With r2SCAN+rVV10, we obtain for Ba₅SiSb₂ [Pnma, No. 62] a ∂E_g/∂p of -13.1 meV/GPa, a theoretical volumetric deformation potential of the energy gap of 0.34 eV, a theoretical a_V (lowest direct gap) of 0.06 eV and a bulk modulus of 25.9 GPa.
With r2SCAN, we obtain for Zr₄Ru₇Ge₆ [Im3̄m, No. 229] a shortest Ru–Ge bond length of 2.52 Å and a shortest Zr–Ru bond length of 2.88 Å.